Calculated properties

Crystal, Symmetry, Case, Functional, Remark, Result
monoclinic ZrO2, P21/c, "Ta on Zr's site next to Y on Zr's site, charge +1, spin 1/2, about C1 symmetry, nucleus: O with 2 Zr at 2.17 to 2.19 Å and 1 Y at 2.36 Å, with the most spin", r²SCAN on HSE06 geometries, -, quadrupole coupling eQVzz/h of ¹⁷O -12.3 MHz; net spin on the atom (in its Voronoi cell) 0.693 electrons
monoclinic Ga₂O₃, -, "nearest-neighbor Be_Ga–Fe_Ga pair, charge -1, spin 5/2, on the Ga site with 4 O at a mean 1.84 Å and the Ga site with 6 O at a mean 2.00 Å, about C1 symmetry, nucleus: O with 1 Be at 1.69 Å, 1 Fe at 1.91 Å and 1 Ga at 1.93 Å, 1.91 Å from the atom with the most spin", r²SCAN on HSE06 geometries, -, quadrupole coupling eQVzz/h of ¹⁷O 3.07 MHz; net spin on the atom (in its Voronoi cell) 0.225 electrons
alpha-Al₂O₃, "R-3c, #167", "nearest-neighbor Mg_Al–Zn_Al pair, charge 0, spin 1, about C1 symmetry, nucleus: O with 3 Al at 1.86 to 1.95 Å and 1 Zn at 2.07 Å, 2.55 Å from the atom with the most spin", PBEsol on HSE06 geometries, "the sign means little, as η is near 1", quadrupole coupling eQVzz/h of ¹⁷O -2.55 MHz
HfZrO4, Pc, "Pt on Hf's site, polar orthorhombic phase, Hf and Zr in alternate (001) planes, charge +1, spin 1/2, about C1 symmetry, nucleus: O with 1 Pt at 1.97 Å and 2 Zr at 2.06 to 2.22 Å, 2.91 Å from the atom with the most spin", r²SCAN on HSE06 geometries, -, quadrupole coupling eQVzz/h of ¹⁷O -7.96 MHz; net spin on the atom (in its Voronoi cell) 0.042 electrons
HfSiO4, I41/amd, "F on O's site next to La on Hf's site, charge -1, spin 1/2, about Cs symmetry, nucleus: O with 1 Si at 1.64 Å and 2 Hf at 2.12 to 2.17 Å, 2.88 Å from the atom with the most spin", r²SCAN on HSE06 geometries, this charge is never the stable one, quadrupole coupling eQVzz/h of ¹⁷O -2.54 MHz; net spin on the atom (in its Voronoi cell) 0.067 electrons
baddeleyite-type HfO₂, -, "nearest-neighbor C_O–Ca_Hf pair, charge -1, spin 1/2, on the O site with 3 Hf at a mean 2.08 Å, about C1 symmetry, nucleus: O with 3 Hf at 2.04 to 2.14 Å, 2.72 Å from the atom with the most spin", PBEsol on HSE06 geometries, "the sign means little, as η is near 1", quadrupole coupling eQVzz/h of ¹⁷O -0.55 MHz
rutile (TiO₂), -, "nearest-neighbor Ga_Ti–Hᵢ pair, charge -1, spin 1/2, about C1 symmetry, nucleus: O with 3 Ti at 1.86 to 2.04 Å, 2.04 Å from the atom with the most spin", r²SCAN on HSE06 geometries, "the sign means little, as η is near 1", quadrupole coupling eQVzz/h of ¹⁷O 1.26 MHz